Ru (P63/mmc), free-standing 1.17 nm thick (10-10) film, 10 atomic layers, both faces Ru-terminated and cut 0.78 Å above the next layer, with 8.7 N atoms/nm² adsorbed in an ordered layer on the top face by PBEsol on rescaled r2SCAN geometries (remark: this method missed its lab check on elements' work functions) -> mean work function φ (upper and lower surfaces) 5.32 eV
Br-loss channel forming MoCl4⁻ in DEA to gaseous MoCl4Br by B2GP-PLYP-D3(BJ)//ωB97X-D3(BJ) (remark: not checked against measurements) -> thermochemical threshold at 0 K -1.16 eV
gas-phase dissociation SiHEt2 → SiEt2 + H by ωB97M-V//ωB97X-D3(BJ) (remark: not checked against measurements) -> 0 K bond dissociation energy 2.67 eV
2H-tungsten disulphide, Ir-for-W substitution by DD-RSH-CAM -> shortest Ir–S bond length, q = +1 2.33 angstrom, off-centre displacement of the Ir atom at charge +1 0.28 angstrom, shortest Ir–S bond length, q = 0 2.28 angstrom, off-centre displacement of the Ir atom at charge 0 0.51 angstrom, shortest Ir–S bond length, q = -1 2.29 angstrom, off-centre displacement of the Ir atom at charge -1 0.58 angstrom
rhombohedral LN (R3c, rhombohedral), structure type LiNbO3, equal biaxial tensile strain parallel to (10-10), stress-free along the normal by DFT-r2SCAN -> lowest Christoffel eigenvalue ρv² over all propagation directions (6% biaxial strain) 0.5 GPa
sinoite (disilicon dinitride oxide), complex formed by a N vacancy and an O-on-N antisite, charge -1, spin 1/2, about C1 symmetry, nucleus: Si with 1 O at 1.70 Å, 1 N at 1.88 Å and 2 Si at 2.25 to 2.36 Å, with the most spin by DFT-HSE06 (remark: the isotropic part lacks core polarization) -> ²⁹Si principal hyperfine coupling constant (smallest in magnitude) -432 MHz, median-magnitude eigenvalue of A(²⁹Si) -442 MHz, ²⁹Si HF tensor principal value Aii (largest in magnitude) -511 MHz
amorphous InGaZnO4 with 6.9 OH per nm², HfCl4 adsorbed on a full inhibitor layer of aniline (bound by aniline + OH* → C6H6N* + H2O; 4.3 per nm²), 1.16 nm² cell by transition-state theory on HSE06-D3(BJ)//r2SCAN+rVV10 (remark: not checked against measurements; one patch of a glass that a learned potential made; the slab has a lower form; with estimated vibrations) -> molecular desorption activation energy from the local Arrhenius slope at 250 °C 0.56 eV, log10 k_des (k_des in s⁻¹) for desorption of the intact molecule at 150 °C 9.8, log10 k_des (k_des in s⁻¹) for desorption of the intact molecule at 250 °C 11.1, log10 k_des (k_des in s⁻¹) for desorption of the intact molecule at 350 °C 12.0
Si(111), with one H on each top Si atom, etch step (*Si)GeHF2 → *SiH + GeF2(g) (GeF2 leaving), 1.15 nm² cell by r2SCAN+rVV10 (remark: this method missed its lab check on barriers) -> barrier height 1.87 eV, ETS − E_products(ads) 1.44 eV
gallium zinc oxide (amorphous, 5 Ga per 1 Zn), Ga atom (neighbours O at 1.94, 1.94, 1.97 and 2.11 Å; H at 1.55 Å; nearest metal Ga at 2.88 Å; 1.55 Å from the defect) at interstitial H (charge -1; as H on metal; nearest metals Ga at 1.6 Å, Ga at 2.4 Å, Ga at 2.9 Å, Ga at 3.0 Å and Zn at 3.1 Å) by LAK ΔSCF on r2SCAN geometries (remark: not checked against measurements; a learned potential made the glass; usually not the lowest form at this charge; without the cell's charged background, about 0.2 eV higher per unit of positive charge) -> EB(Ga 2p) − ⟨EB(Ga 2p, defect-free film)⟩ -0.23 eV
non-crystalline In–Ga–Zn oxide with [In]:[Ga]:[Zn] = 2:1:1, Zn atom (neighbours O at 1.89, 1.95, 1.97 and 2.02 Å; nearest metal In at 2.99 Å), quenched structure 5, no defects by DFT-r2SCAN (remark: not checked against measurements; a learned potential made the glass) -> Zn 1s BE shift (initial state only) vs. mean Zn BE of the defect-free film 0.19 eV
Ti-doped Cu(100) (one substitutional dopant, site 5.4 Å below the surface) by r2SCAN+rVV10 on rescaled rev-vdW-DF2 geometries (remark: the same calculation in rev-vdW-DF2 missed its lab check on pure metals) -> substitution energy of Ti for Cu relative to bulk Ti and bulk Cu 0.17 eV
orthorhombic HfO2(100) on amorphous Al2O3, Al atom (bonded to 5 O at 1.80 to 1.90 Å; 4.0 Å into the amorphous Al2O3 from the interface) in a stack by PBEsol ΔSCF on HSE06 geometries (remark: atoms' shifts narrowly missed their lab check; one small model of the interface; the frozen core made Al's shifts 12% off in test molecules) -> Al 2p CLS vs. mean BE inside a-Al2O3 -0.27 eV, initial-state contribution to the Al 2p core-level shift relative to the mean line inside the amorphous Al2O3 -0.27 eV, final-state contribution to the Al 2p core-level shift relative to the mean line inside the amorphous Al2O3 0.00 eV
surface-fluorinated β-Ga2O3(010), 11.6 F nm⁻², reaction Ga* + 3 F* + 3 SiH4(g) → Ga vacancy + GaH3(g) + 3 SiH3F(g) at a top Ga atom (originally bonded to 3 F and 2 O), 1.37 nm^2 surface supercell by rev-vdW-DF2//r2SCAN+rVV10 (remark: r2SCAN+rVV10 missed its lab check on which materials etch; the surface is metastable, as it has a lower form) -> overall reaction energy per atom removed 2.53 eV
monoclinic (P21/c) ZrO2 with Sc on 6.25% of the cation sites, compensating vacancies on 1.56% of the O sites and uncompensated vacancies on 1.56% of the O sites, stress-free, one quasi-random Zr30Sc2O62 cell by DFT (LDA) (remark: not checked against measurements) -> mean static k value at fixed strain 19.2, ε∞ (mean) 5.46, smallest principal component of the clamped static dielectric tensor 16.1, middle eigenvalue of the static dielectric tensor at fixed strain 20.0, largest principal static relative permittivity ε^S 21.6
non-crystalline In–Ga–Zn oxide with [In]:[Ga]:[Zn] = 3:1:1, In atom (bonded to 6 O; 3.83 Å from the defect) at interstitial H (charge -1; as a hydroxyl; nearest metals In at 2.7 Å, In at 2.7 Å, In at 2.9 Å, In at 3.0 Å and Ga at 3.0 Å) by DFT-r2SCAN (remark: such values missed their lab check, which had only other elements; a learned potential made the glass; metals trap two of the electrons, and in HSE06 such forms are almost never as stable as charge +1) -> ¹¹⁵In nuclear quadrupole coupling constant (C_Q) -268 MHz, EFG asymmetry parameter η 0.54
non-crystalline In–Ga–Zn oxide with [In]:[Ga]:[Zn] = 2:2:1, O atom (bonded to 3 In and 1 Ga; 3.96 Å from the defect) at interstitial H (charge -1; as a hydroxyl; nearest metals Zn at 2.5 Å, In at 2.6 Å, In at 2.6 Å, Zn at 2.9 Å and Ga at 3.0 Å) by DFT-r2SCAN (remark: such values missed their lab check; a learned potential made the glass; metals trap two of the electrons, and in HSE06 such forms are almost never as stable as charge +1; includes a lasting rearrangement of the glass) -> ¹⁷O quadrupolar coupling constant C_Q 2.56 MHz, EFG asymmetry parameter η 0.46